According to r²SCAN, Ag₄SbSe₅ [I4/m] has an atomic volume of 21.7 Å3/atom.
According to r²SCAN, Sc4Ge3O12 [P-1] has an atomic volume of 10.4 Å3/atom.
At the r2SCAN+rVV10 level, Ga₂Sb₂C₄N₂H₁₆Se₇ [C2/c] shows an atomic volume of 14.7 Å3/atom.
According to r²SCAN, L12 Cu₃Ag has an atomic volume of 12.9 Å3/atom.
According to HSE06+D3, InSbS₃ [Cmc2₁] has an atomic volume of 22.5 Å3/atom.
According to r²SCAN, EuTm₂O₄ [Pnma] has an atomic volume of 13.8 Å3/atom.
At the r2SCAN+rVV10 level, Cs₂SbBr₅ [Pnma] shows an atomic volume of 38.0 Å3/atom.
According to r²SCAN, CaRuSi [P4/nmm] has an atomic volume of 20.0 Å3/atom.